Simulation summary

When a vanadium adatom on tungsten (110) is calculated with r2SCAN+rVV10 (remark: functionals disagree on its spin), the closest W separation at the energetically most favourable adsorption site is 2.50 Å, the height above the topmost atom of the clean surface at the most stable adsorption site is 1.91 Å, the net Bader charge at the lowest-energy adsorption site is 0.47 e and the absolute Hirshfeld spin moment of the adatom at its most stable site is 2.20 μ_B.